Simulation summary

Si on C's site at the C core of the basal 30° Shockley partial in SiC (space group P63mc) (4H polytype, Burgers vector 1/3⟨1-100⟩, line along ⟨11-20⟩, glide plane (0001), core structure: glide set, with its core atoms paired along the line, one defect per 12.3 Å of line) was studied in r²SCAN (remark: not checked against measurements), where its (+1/0) transition level above the bulk valence band maximum for the defect at the dislocation core equals 0.56 eV, its (0/-1) transition level above the bulk valence band maximum for the defect at the dislocation core equals 1.56 eV and its Fermi level above the bulk VBM at which the defect in the bulk changes between charge states +1 and 0 equals 0.07 eV.
Mg interstitial at an a-type TED in aluminium nitride (AlN) (space group No. 186) (Burgers vector 1/3⟨11-20⟩, line along [0001], glide plane (1-100), core structure: 4 ring, one defect per 10.0 Å of line) was studied in r²SCAN (remark: not checked against measurements), where its (+2/+1) transition level above the bulk valence band maximum for the defect at the dislocation core equals 1.42 eV, its (+1/0) transition level above the bulk valence band maximum for the defect at the dislocation core equals 1.76 eV, its (0/-1) transition level above the bulk valence band maximum for the defect at the dislocation core equals 2.59 eV, its Fermi level above the bulk VBM at which the defect in the bulk changes between charge states +2 and 0 equals 4.13 eV and its Fermi level above the bulk VBM at which the defect in the bulk changes between charge states 0 and -1 equals 4.74 eV.
Within HSE06 on r²SCAN geometries, C_In at the In core of the 30° Shockley partial dislocation in indium monophosphide (InP) (space group No. 216) (Burgers vector 1/6⟨112⟩, line along ⟨110⟩, glide plane (111), core structure: glide set, with its core atoms paired along the line, one defect per 16.7 Å of line) (remark: not checked against measurements; includes the potential of a charged line, which depends on the cell) is found to have a (+1/0) transition level above the bulk valence band maximum for the defect at the dislocation core of 1.25 eV.
Ni_Ga at the Ga core of the Lomer edge dislocation in gallium monoarsenide (GaAs) (space group No. 216) (Burgers vector 1/2⟨110⟩, line along ⟨110⟩, glide plane (001), core structure: 5/7 ring, one defect per 16.0 Å of line) was studied in r²SCAN (remark: not checked against measurements; the crystal between the cell's cores is strongly sheared), where its Fermi level above the bulk VBM at which the defect in the bulk changes between charge states 0 and -1 equals 0.29 eV.